First-principles data

r2SCAN meta-GGA gives triclinic barium cadmium pyrophosphate (BaCdP2O7) (P-1, No. 2) a nearest-neighbour P–O distance of 1.50 Å, a nearest-neighbour Cd–O distance of 2.21 Å and a nearest-neighbour Ba–O distance of 2.65 Å. r2SCAN+U gives rhombohedral nickel stannate (NiSnO3) (R-3, No. 148) a nearest-neighbour Sn–O distance of 2.03 Å and a nearest-neighbour Ni–O distance of 2.06 Å. r2SCAN+U gives monoclinic Ca2MnHfO6 (P21/c, No. 14) a nearest-neighbour Mn–O distance of 1.91 Å, a nearest-neighbour Hf–O distance of 2.06 Å and a nearest-neighbour Ca–O distance of 2.35 Å. r2SCAN meta-GGA gives monoclinic strontium peroxide (SrO2) (C2/c, No. 15) an O–O nearest-neighbor distance of 1.49 Å and a nearest-neighbour Sr–O distance of 2.54 Å. r2SCAN+U gives monoclinic sodium manganese silicate (Na2MnSiO4) (Pc, No. 7) a nearest-neighbour Si–O distance of 1.64 Å, a nearest-neighbour Mn–O distance of 2.03 Å and a nearest-neighbour Na–O distance of 2.24 Å. r2SCAN meta-GGA predicts that hexagonal yttrium oxysulfide (P-3m1, No. 164) has a nearest-neighbour Y–O distance of 2.26 Å and a nearest-neighbour Y–S distance of 2.88 Å. r2SCAN meta-GGA gives LaNb7O12 (P21/c) a nearest-neighbour Nb–O distance of 1.95 Å and a nearest-neighbour La–O distance of 2.41 Å. r2SCAN+rVV10 predicts that monoclinic InSbS (Cm, No. 8) has a nearest-neighbour In–S distance of 2.48 Å and a Sb–Sb nearest-neighbor distance of 2.82 Å.